{"formula": "clean Si-Co-Si trilayer-terminated CoSi2(111)", "case": "surface Si atom (bonded to 3 Co and 3 Si, and to F of the adsorbate; 0.1 Å below the adsorbate-free surface's top heavy atom; one of 2 alike) beside reacted SF4 (split into FS (on Co and Si) and 3 × F (on Si)), at a coverage of 0.91/nm²", "xc": "r2SCAN ΔSCF on r2SCAN+rVV10 geometries", "remark": "its lab check passed, but had no case like this; other products may be lower", "core-level Si 2p3/2 binding energy (from the Fermi level, calibrated to one measured line) [eV]": 99.94, "core-level Si 2p3/2 binding-energy shift (relative to the substrate's own line) [eV]": 0.55, "initial-state part of the Si 2p3/2 shift (relative to the substrate's own line) [eV]": 0.38, "final-state (screening) part of the Si 2p3/2 shift (relative to the substrate's own line) [eV]": 0.17}
{"formula": "amorphous Si3N4 with 4.3 F and 4.3 NH per nm²", "case": "surface Si atom (bonded to F and 3 N; 1.5 Å below the surface's top heavy atom; one of 4 alike)", "xc": "HSE06 ΔSCF on r2SCAN+rVV10 geometries", "remark": "its lab check passed, but had no case like this; one small patch, and a learned potential made the glass; the surface is metastable, as it has a lower form", "core-level Si 2p3/2 binding energy (from the vacuum level, calibrated to one measured line) [eV]": 108.08, "core-level Si 2p3/2 binding-energy shift (relative to the substrate's own line) [eV]": 0.99}